## adsorbed PH₃ → adsorbed PH₂ + adsorbed H on η2-CuAl(001) with Al/Cu termination, lattice axes labelled so that b < c < a
optB88-vdW//rev-vdW-DF2 results
remark: not checked against measurements
reaction energy (each species adsorbed separately): -0.86 eV

## amorphous Si4O5N2, reaction Si-N + H2 → Si-H + H-N of one molecule with one Si-N bond, at one 1.74 Å bond picked as typical, with the attacked Si bonded to 2 O and 2 N, and the leaving N to 3 Si at angles of 115° and 126° to the bond
PBE0-D3(BJ) on r2SCAN+rVV10 geometries results
remark: the same calculation in r2SCAN+rVV10 missed its lab check on reaction energies; a learned potential made the glass
reaction energy (from the free gas and the empty glass, negative if favourable): 0.79 eV

## otherwise hydrogen-terminated diamond(110), reaction Br* + H* → HBr(g) (recombinative desorption) at two bonded surface atoms (C-Br and C-H), 1.07 nm² cell
r2SCAN+rVV10 results
remark: not checked against measurements; the surface rearranged as it relaxed
reaction energy (to the separated products): 2.51 eV

## reaction SiCl₃OC(CH₃)(CHC(CH₃)(O))* → SiCl₂OC(CH₃)(CHC(CH₃)(O))* + Cl* at the Sc/Si-terminated ScSi(010) surface, with lattice constants c < a < b
optB88-vdW//rev-vdW-DF2 results
remark: not checked against measurements; a lower, chelated state may have been missed
reaction energy (each species adsorbed separately): -2.45 eV

## reaction Zr(MeCp)2(CH3)* → Zr(MeCp)2* + CH3* on Si-terminated ZrSi2(021) (axes c < a < b)
optB88-vdW//rev-vdW-DF2 results
remark: this method puts whole depositions too far uphill
reaction energy (each species adsorbed separately): -1.15 eV

## hydroxylated (0001) surface of α-quartz SiO₂ with 9.7 geminal Si-OH groups per nm², etch step (*O)SiF3 + CH2F2(g) → *OCH2F + SiF4(g) (CH2F2 breaking the last Si-O back bond; once the site has reacted with 1 HF), 1.44 nm² cell
RPBE//r2SCAN+rVV10 results
remark: not checked against measurements
reaction energy (from the separated reactants to the separated products): -0.33 eV

## reaction Hf(N(CH3)2)3(NH2)* → Hf(HN(CH3)2)(N(CH3)2)2(NH)* on Hf/N-terminated HfN(100)
r2SCAN+rVV10//rev-vdW-DF2 results
remark: this method puts whole depositions too far uphill
reaction energy (each species adsorbed separately): 0.49 eV

## loss of one H atom from adsorbed CH₃CH₂OH to the Ru(0001) surface, leaving CH₃CH₂O* and H*, at an oxygen precoverage of 9.8 atoms per nm², 1.02 nm² cell
r2SCAN+rVV10//rev-vdW-DF2 results
remark: not checked against measurements
reaction energy (each species adsorbed separately): 0.36 eV

## hydroxylated hexagonal La2O3(0001), with 10.0 OH per nm², etch step HBr(g) → Br (on 2 La) + H (on 1 OH) (HBr splitting its H-Br bond, starting over La and O), 1.20 nm² cell
rev-vdW-DF2//r2SCAN+rVV10 results
remark: not checked against measurements; the surface has many forms, and lower ones may exist; the surface is metastable, as it has a lower form
reaction energy (from the separated reactants to the product): -1.61 eV

## cyclo[C(CHCH₂)CCCHCH]* ⟶ cyclo[C(CHCH)CCCHCH]* + H* on NiAl(100) with Al termination
optB88-vdW//rev-vdW-DF2 results
remark: not checked against measurements
reaction energy (each species adsorbed separately): -0.31 eV

## Ge(110), with one H on each top Ge atom, etch step (*Ge)(*GeH)2GeH + F(g) → (*Ge)(*GeH)2Ge• + HF(g) (F• taking H), 1.36 nm² cell
HSE06-D3(BJ)//r2SCAN+rVV10 results
remark: not checked against measurements
reaction energy (from the separated reactants to the separated products): -2.80 eV
reaction energy (from the separated reactants to the adsorbed products, before desorption): -2.99 eV
desorption energy of the gaseous product: 0.19 eV

## a-Si₂N₂O with coverages of 1.7 nm⁻² for NH₂, 3.4 nm⁻² for OH and 3.4 nm⁻² for NH, etch step (*N)(*O)2Si(NH2) + HCl(g) → (*N)(*O)2SiCl + NH3(g) (HCl replacing NH2), at the Si that starts bonded to O at 1.63, O at 1.64, N at 1.71 and N at 1.72 Å, whose 1.71 Å bond breaks, 1.18 nm² cell
r2SCAN+rVV10 results
remark: not checked against measurements; its edge-sharing tetrahedra may be unusually reactive; one patch of a glass that a learned potential made; one site of one small amorphous model; the surface is metastable, as it has a lower form
reaction energy (from the separated reactants to the separated products): -0.41 eV
reaction energy (from the separated reactants to the adsorbed products, before desorption): -0.94 eV
desorption energy of the gaseous product: 0.53 eV

## Si0.5Ge0.5(100)-(2×1), with one H on each dimer atom, etch step (*Si)SiH3 → *SiH + SiH2(g) (SiH2 leaving; once the site has reacted with 2 H2), at the Si that starts bonded to H at 1.48, H at 1.49, H at 1.49 and Si at 2.35 Å, whose 1.48 Å bond breaks, whose 2.35 Å bond breaks, 1.22 nm² cell
rev-vdW-DF2//r2SCAN+rVV10 results
remark: r2SCAN+rVV10 missed its lab check on desorption; may include the relief of strain in an etched pit; one random arrangement of the alloy
reaction energy (to the separated products): 2.65 eV

## otherwise H-covered 2×1 surface of 3C-SiC(001), reaction SiH2(g) → SiH2* (addition to dangling bonds; the Si atom bridges the two sites) at the two atoms of one dimer (bare Si and bare Si), 1.52 nm² cell
r2SCAN+rVV10 results
remark: not checked against measurements; a structure isn't fully relaxed; other bonds change too; the product isn't quite the equation's
reaction energy (from the separated reactants to the product): -4.14 eV

## Ir–CF₃C(O)CC(CF₃)O bond cleavage in Ir(CF₃C(O)CC(CF₃)O)(CO)₂*, yielding Ir(CO)₂* and CF₃C(O)CC(CF₃)O*, on Ir(100)
RPBE//rev-vdW-DF2 results
remark: this method puts whole depositions too far uphill
reaction energy (each species adsorbed separately): -0.57 eV

## the reaction SiH2I2* → SiHI2* + H* on Si-terminated IrSi(011) (axes b < a < c) precovered with 4.4 PF3 per nm², 1.57 nm² cell
r2SCAN+rVV10//rev-vdW-DF2 results
remark: not checked against measurements; an adsorbed state may be short-lived
reaction energy (each species adsorbed separately): -0.20 eV